ordered WTaS$_{1.5}$Te$_{0.5}$Se$_2$ (space group P3m1) | DFT-LDA (remark: doubtful: it includes the strain energy of another functional's geometry) | mixing energy relative to W$_2$Ta$_2$S$_3$Se$_5$ and W$_2$Ta$_2$S$_3$Te$_5$ in the P3m1 structure 8.918 meV atom⁻¹